DD-RSH-CAM with spin-orbit coupling run on LaBiGa₂O₆ (space group Cmc2₁) finished: calculated excess of the least direct gap over the band gap by DD-RSH-CAM = 0.23 eV